Calculated properties

Within r2SCAN+U, Fe2(TeO3)3 (space group P63/m) is found to have an incompressibility of 30 GPa. Within r2SCAN+U, RbCoCrF6 (space group C2/m) is found to have a mass density of 3.78 g/cm^3 and a decomposition energy (negative if stable) of -8 meV/atom.